NbLaMg2O6 [R3, #146] was studied in PBEsol+SOC, where its calculated band gap equals 3.56 eV.